| Formula | Space group | Case | Method | Remark | E_f [eV atom⁻¹] | lab value |
|---|---|---|---|---|---|---|
| Sc4Bi3Se | Cmmm | - | mBEEF | doubtful: it includes the strain energy of another functional's geometry | -1.0 | - |
| C18H22N2O4 | #2 | - | rVV10 | - | -0.3 | - |
| Ag5Mg4Ta | #123 | - | WC | - | -0.1 | - |
| Mo3Ta4W2 | #164 | - | rSCAN | doubtful: it includes the strain energy of another functional's geometry | -0.1 | - |
| AsO6SbSr | #163 | - | DFT (r2SCAN) | - | -2.1 | - |
| UHg2 | P6/mmm | - | DFT-PBEsol | - | 0.1 | formation enthalpy -3.9 kcal/mol |
| Br6IrNa2 | #225 | - | DFT (r2SCAN) | - | -1.0 | - |
| Hf2PSiTe2 | #115 | - | DFT (LDA) | - | -0.9 | - |
| In2MgSe4 | #166 | - | rev-vdW-DF2 | - | -0.7 | - |
| PuS | #194 | NiAs-type starting geometry | SOGGA | - | -1.7 | PuS (Fm-3m): formation enthalpy -105 kcal/mol (298 K) |
| AlCeNi | #189 | - | AM05 | doubtful: it includes the strain energy of another functional's geometry | -0.5 | - |
| CuIn4Ni2 | #166 | - | AM05 | - | 0.1 | - |
| CuMg4O5 | #71 | - | DFT (r2SCAN) | - | -2.5 | - |
| Co7Ti | #187 | - | MACE-MPA-0 (machine-learned potential) | - | -0.1 | - |
| HfO8Sn3 | #21 | - | hybrid DFT (HSE06) | - | -2.1 | - |
| WSiO4 | Pmmm | Pmm2 order with 50% unlike pairs | DFT (r2SCAN) | - | -2.3 | - |
| Cu3Ga2Ni3 | #47 | - | DFT (LDA) | doubtful: it includes the strain energy of another functional's geometry | -0.3 | - |
| Au2CoSn | #216 | - | optPBE-vdW | - | 0.2 | - |
| Nb2ReS4Se2 | #156 | - | rVV10 | - | -0.8 | - |
| Zr3TaPt4Pd8 | I4/mmm | - | DFT (r2SCAN) | - | -0.8 | - |
| AlH12NSi3 | #160 | - | DFT (LDA) | doubtful: it includes the strain energy of another functional's geometry | -0.2 | - |
| Ni2Si2TiW | #11 | - | LAK | doubtful: it includes the strain energy of another functional's geometry | -0.5 | - |
| Pt4SSe9Ta | #156 | - | PET-MAD-S 1.6 (machine-learned potential) | doubtful: it includes the strain energy of another functional's geometry | -0.6 | - |
| F5Ga2OW | #107 | - | DFT (r2SCAN) | - | -2.1 | - |
| Mo2Pt2S5Te3 | P3m1 | - | rVV10 | - | -0.2 | - |
| AsCl6Ga | #148 | - | SevenNet-0 (machine-learned potential) | - | -0.8 | - |
| GaIn4Sb6Sc | #25 | - | PET-OMAD-S (machine-learned potential) | - | -0.1 | - |
| Ga2PdPtV2 | #187 | - | hybrid DFT (HSE06) | not the ground state; doubtful: it includes the strain energy of another functional's geometry | -0.5 | - |
| Pd2Tl3Y | #191 | - | DFT (LDA) | doubtful: it includes the strain energy of another functional's geometry | -0.2 | - |
| AuCd2InS4 | #121 | - | PET-MAD-S 1.6+D3(BJ) (machine-learned potential) | - | -0.6 | - |
| Co4NiPd3 | #6 | - | MACE-MPA-0 (machine-learned potential) | - | 0.1 | - |
| Nb5Pt | #12 | - | OFR2 | - | -0.3 | - |